DFT results

With r2SCAN meta-GGA, we obtain for RhNi2 (space group #164) a net magnetization of 0.8 μ_B/atom.

With DFT-LDA, we obtain for Ba3FeN3 (space group #176) a density of electronic states g(E) within roughly 0.4 eV on either side of the Fermi level of 0.418 states/eV per atom and a maximum atom-resolved spin moment of 1.387 μB.

Calculations on Rb3NbO8 (space group #121) (under biaxial strain of -1.5% in the (100) plane, other dimensions fixed) with r2SCAN meta-GGA (remark: doubtful) yield a hole effective mass (harmonic mean over directions) of 4.254 m_e.

With DFT (PBE), we obtain for Ta3Cr3Ga2 (space group #25) a V/N of 15 Å³/atom.